First-principles data

KIn4Br5 (I4/m) by r2SCAN+rVV10 => heat of formation -0.93 eV atom⁻¹
CaLaO2I (P21/m, #11) by r2SCAN+rVV10 => heat of formation -3.11 eV atom⁻¹
Ru5Al4Ge (P4/mmm, #123) by DFT (r2SCAN) => heat of formation -0.63 eV atom⁻¹
Cu3Au8Al2 (C2/m, #12) by DFT (r2SCAN) => heat of formation -0.13 eV atom⁻¹
MoRh5 (Cmmm, #65) by DFT (r2SCAN) => heat of formation -0.18 eV atom⁻¹
Mn3Pd4Pt (Cmmm, #65) by DFT (r2SCAN) => heat of formation -0.50 eV atom⁻¹
CaScRh2 (P4/mmm, #123) by DFT (r2SCAN) => heat of formation -0.72 eV atom⁻¹
Cs2BaPu2O7 (I4/mmm) by r2SCAN+U => heat of formation -2.84 eV atom⁻¹
YUC2 (R-3m, #166) by DFT (r2SCAN) => heat of formation -0.44 eV atom⁻¹
MgNiRh4In2 (P4/mmm, #123) by DFT (r2SCAN) => heat of formation -0.40 eV atom⁻¹
RbTlTe2Se4 (I-42m) by r2SCAN+rVV10 => heat of formation -0.36 eV atom⁻¹
half-Heusler ScPtSb by DFT (r2SCAN) => heat of formation -1.31 eV atom⁻¹
Cs2Tl12O7 (P-3) by r2SCAN+rVV10 => heat of formation -0.81 eV atom⁻¹
K2Li2HfS4 (C2/m, #12) by DFT (r2SCAN) => heat of formation -1.66 eV atom⁻¹
Ba2TmInSe5 (Cmc21) by r2SCAN+rVV10 => heat of formation -1.93 eV atom⁻¹
ThRu (Cmcm, #63) by DFT (r2SCAN) => heat of formation -0.54 eV atom⁻¹ [experiment: formation enthalpy = -121.8 kJ/mol (orthorhombic, 298 K)]
Au6Ge2Bi (C2/m) by DFT (r2SCAN) => heat of formation 0.07 eV atom⁻¹
Cu3Mn4ThO12 (Im-3, #204) by r2SCAN+U => heat of formation -1.95 eV atom⁻¹
Ta3CrAl2C2 (P3m1, #156) by DFT (r2SCAN) => heat of formation -0.45 eV atom⁻¹
Mg16ZnAl12 (Cm) by DFT (r2SCAN) => heat of formation -0.02 eV atom⁻¹
Fe2Co7Ni (C2/m, #12) by DFT (r2SCAN) => heat of formation 0.01 eV atom⁻¹
Sc4Hf3NbN8 (R-3m, #166) by DFT (r2SCAN) => heat of formation -2.01 eV atom⁻¹
ZrPtZn5 (P4/mmm, #123) by DFT (r2SCAN) => heat of formation -0.41 eV atom⁻¹
Ca2PdCuSb2 (P-6m2, #187) by DFT (r2SCAN) => heat of formation -0.87 eV atom⁻¹